Calculated properties

At the r2SCAN shifted to the HSE06 gap level, CuSnTeO6 (space group C2/c) shows a direct-transition absorption onset at α = 1 × 10⁴ cm⁻¹ of 3.51 eV, a calculated offset of the absorption onset above the band gap of 0.16 eV, a direct-transition absorption onset at α = 10 × 10⁴ cm⁻¹ of 3.60 eV, an α at 589 nm (direct transitions only) of 0.00 per μm and an ideal PCE at 0.5 μm absorber thickness (direct transitions only) of 1.2 %.